Computed values

At the ωB97M-V without VV10//ωB97X-D3(BJ) level, gaseous AsMe2(OiPr) (name: isopropoxydimethylarsine) (remark: not checked against measurements) shows a rotationally averaged electronic polarisability in the static limit of 15.2 Å3.